Computed values

At the GW (G0W0 from PBE) level, Cu2InAlO4 (space group P2/m) shows a calculated energy band gap of 2.3 eV.